[HSE06 (relaxed in HSE06)] F on O's site in amorphous In-Ga-Zn oxide (In:Ga:Zn = 1:1:4), at an O site originally bonded to Ga at 1.84 Å, Zn at 1.99 Å, In at 2.18 Å, Zn at 2.25 Å, Fermi level at the conduction band minimum, against ½F2 and ½O2 (remark: a learned potential made the glass; not checked against measurements; one site in one model): E_f (q = +1) = -0.49 eV